Computed values

formula  space group  case  functional  remark  result
ZrCrN₂ (zirconium chromium nitride)  P4/mmm  +0.75% biaxial strain in the (001) plane  PET-OMat-S (machine-learned potential)  -  V/N 11.0 A^3/atom
ordered Mg₀.₇₅Zn₀.₂₅O  P4/mmm  at 2.5 GPa  PBEsol  -  unit-cell edge length a 2.976 Å; unit cell dimension c 8.407 Å; volumetric mass density 4.510 g/cc; average nearest-neighbor distance ⟨dNN⟩ 2.092 Å; d_min(O–first shell) 2.080 Å; longest O–neighbour distance in the first coordination sphere 2.123 Å
Nb₄AlN₅ (niobium aluminum nitride)  C2/m  -  PBE  -  formation energy per atom -0.99 eV/atom
InBAsSb  Pm  -  PBE  -  density of electronic states g(E) within roughly 0.2 eV on either side of the Fermi level 0.329 states/eV per atom
SnSi₂C₃  P3m1  -  MACE-MPA-0+D3(BJ) (machine-learned potential)  -  V/N 12.1 A^3/atom
ordered Al₀.₅Ga₀.₅N  P4/mmm  +0.5% uniaxial strain along [110]  PBEsol  -  unit-cell edge length a 2.932 Å; unit cell dimension c 4.137 Å; volumetric mass density 5.823 g/cc; average nearest-neighbor distance ⟨dNN⟩ 2.067 Å; d_min(Al–first shell) 2.067 Å; longest Al–neighbour distance in the first coordination sphere 2.080 Å
Sr₂HfSnO₆ (strontium hafnium tin oxide)  I4/m  -  revTPSS  doubtful: it includes the strain energy of another functional's geometry  formation energy per atom -2.90 eV/atom
Ru-Ni-Al compound RuNiAl₂  P2₁  -  SevenNet-l3i5 (machine-learned potential)  -  lowest optical phonon frequency at Γ (imaginary shown as negative) 113.4 cm^-1